Nb₃B₂ (P4/mbm), Ga replacing B, 1-in-12 replacement | r²SCAN | D(E) averaged from about 0.4 eV below to about 0.4 eV above EF: 0.314 states/eV per atom